We ran DFT-HSE06 on the (001) surface of ZrInSn in Cmcm (8.3 Å film) (remark: doubtful: it includes the strain energy of another functional's geometry) and found that its surface formation energy is 1.22 J/m2. When a Ge substitutional on P in KH2CoPO5 in Pmn2_1 (1 in every 4 substituted) is calculated with DFT-HSE06, the total magnetization of the cell is 13 μ_B. When Pd4Cu5 in Immm is calculated with HISS, the calculated Eg is 0.00 eV. When a Ti substitutional on Rh in B2 rhodium aluminide in Pm-3m (1 in every 16 substituted) is calculated with PET-OMat-S (machine-learned potential), the substitution energy E_sub is 2.52 eV.